amorphous InGaZnO4 of low density (5.53 g/cm³), nearest metal to an H on metal at an O vacancy holding one H (charge +1) / HSE06 ΔSCF on r2SCAN geometries (remark: not checked against measurements; a learned potential made the glass; some sites aren't minima in HSE06; some sites include a lasting rearrangement of the glass) / intersite spread in the chemical shift of the In 3d photoelectron binding energy (1σ, restricted to the 6 sites where that atom is In) 0.26 eV
amorphous In-Zn oxide (In:Zn = 2:1), nearest metal to an H on metal at interstitial H (charge -1) / r2SCAN ΔSCF (remark: not checked against measurements; a learned potential made the glass; some sites aren't minima in HSE06; most sites probably have a lower form) / intersite spread in the chemical shift of the In 3d photoelectron binding energy (1σ, restricted to the 4 sites where that atom is In) 0.18 eV
amorphous ternary oxide containing indium and zinc in a mole ratio of 1 to 2, metal atom (of those within 4 Å) whose 1s level changes most at an O vacancy (charge +2) / LAK ΔSCF on r2SCAN geometries (remark: not checked against measurements; a learned potential made the glass; some sites aren't minima in HSE06; some sites include a lasting rearrangement of the glass) / intersite spread in the chemical shift of the In 3d photoelectron binding energy (1σ, restricted to the 4 sites where that atom is In) 0.17 eV
amorphous In-Ga-Zn oxide (In:Ga:Zn = 1:1:2), metal atom (of those within 4 Å) whose 1s level changes most at interstitial H (charge +1) / LAK ΔSCF on r2SCAN geometries (remark: not checked against measurements; a learned potential made the glass; some sites include a lasting rearrangement of the glass) / intersite spread in the chemical shift of the In 3d photoelectron binding energy (1σ, restricted to the 4 sites where that atom is In) 0.11 eV / intersite spread in the chemical shift of the Zn 2p photoelectron binding energy (1σ, restricted to the 12 sites where that atom is Zn) 0.33 eV
amorphous mixed oxide of indium, gallium and zinc in the atomic proportions 10:1:1, nearest metal to an H on metal at interstitial H (charge -1) / r2SCAN ΔSCF (remark: not checked against measurements; a learned potential made the glass; some sites include a lasting rearrangement of the glass; most sites probably have a lower form) / intersite spread in the chemical shift of the In 3d photoelectron binding energy (1σ, restricted to the 14 sites where that atom is In) 0.23 eV
amorphous mixed oxide of indium, gallium and zinc in the atomic proportions 2:1:1, nearest metal to an H on metal at an O vacancy holding one H (charge +1) / LAK ΔSCF on r2SCAN geometries (remark: not checked against measurements; a learned potential made the glass; some sites include a lasting rearrangement of the glass) / intersite spread in the chemical shift of the In 3d photoelectron binding energy (1σ, restricted to the 7 sites where that atom is In) 0.16 eV / intersite spread in the chemical shift of the Zn 2p photoelectron binding energy (1σ, restricted to the 6 sites where that atom is Zn) 0.26 eV
amorphous mixed oxide of indium, gallium and zinc in the atomic proportions 3:1:2, nearest metal to an H on metal at an O vacancy holding one H (charge +1) / LAK ΔSCF on r2SCAN geometries (remark: not checked against measurements; a learned potential made the glass; some sites aren't minima in HSE06; some sites include a lasting rearrangement of the glass) / intersite spread in the chemical shift of the In 3d photoelectron binding energy (1σ, restricted to the 9 sites where that atom is In) 0.20 eV
amorphous ternary oxide containing indium and gallium in a mole ratio of 3 to 1, metal with a share of the trapped electrons at an O vacancy holding one H (charge -1; with two electrons trapped on metals) / r2SCAN ΔSCF (remark: not checked against measurements; a learned potential made the glass; most sites may ionize in a larger cell; some sites include a lasting rearrangement of the glass; most sites are probably less stable than at charge +1) / intersite spread in the chemical shift of the In 3d photoelectron binding energy (1σ, restricted to the 11 sites where that atom is In) 0.30 eV
amorphous mixed oxide of indium, gallium and zinc in the atomic proportions 4:2:3, nearest metal to an H on metal at an O vacancy holding one H (charge -1; with two electrons trapped on metals) / HSE06 ΔSCF on r2SCAN geometries (remark: not checked against measurements; a learned potential made the glass; most sites may ionize in a larger cell; some sites include a lasting rearrangement of the glass; most sites are probably less stable than at charge +1) / intersite spread in the chemical shift of the In 3d photoelectron binding energy (1σ, restricted to the 5 sites where that atom is In) 0.33 eV
amorphous mixed oxide of indium, gallium and zinc in the atomic proportions 2:1:3, metal with a share of the trapped electrons at an O vacancy holding one H (charge -1; with two electrons trapped on metals) / HSE06 ΔSCF on r2SCAN geometries (remark: not checked against measurements; a learned potential made the glass; some sites may ionize in a larger cell; some sites include a lasting rearrangement of the glass; most sites are probably less stable than at charge +1) / intersite spread in the chemical shift of the In 3d photoelectron binding energy (1σ, restricted to the 8 sites where that atom is In) 0.19 eV
amorphous ternary oxide containing indium and gallium in a mole ratio of 2 to 1, metal with a share of the trapped electrons at an O vacancy holding one H (charge -1; with two electrons trapped on metals) / HSE06 ΔSCF on r2SCAN geometries (remark: not checked against measurements; a learned potential made the glass; some sites may ionize in a larger cell; most sites are probably less stable than at charge +1) / intersite spread in the chemical shift of the In 3d photoelectron binding energy (1σ, restricted to the 5 sites where that atom is In) 0.24 eV
amorphous ternary oxide containing indium and zinc in a mole ratio of 1 to 1, nearest metal to an H on metal at interstitial H (charge -1) / HSE06 ΔSCF on r2SCAN geometries (remark: not checked against measurements; a learned potential made the glass; some sites include a lasting rearrangement of the glass; most sites probably have a lower form) / intersite spread in the chemical shift of the In 3d photoelectron binding energy (1σ, restricted to the 6 sites where that atom is In) 0.38 eV